As measured, Si (Fd-3m) has a transverse speed of sound of 5.4 km/s. As measured, Si (phase not stated) has a Debye temperature of 625 K (100 to 300 K, calorimetric, chosen to fit specific heat at 100-300 K). Calculations on hexagonal diamond Si with spline MEAM (force field) yield a polycrystalline transverse sound velocity of 4.722 km/s and an elastic-constant Debye temperature TD of 577.2 K.
Calculations on ordered AlP₀.₇₅As₀.₂₅ in No. 121 with LDA yield a polycrystalline transverse sound velocity of 4.139 km/s and an elastic-constant Debye temperature TD of 500.2 K.
Calculations on magnesium zinc selenide (Mg₅ZnSe₆) in No. 65 with PBEsol yield a polycrystalline transverse sound velocity of 3.100 km/s and an elastic-constant Debye temperature TD of 377.2 K.
Calculations on GeC₃O₈ in No. 5 with PBEsol yield a polycrystalline transverse sound velocity of 4.574 km/s and an elastic-constant Debye temperature TD of 723.7 K.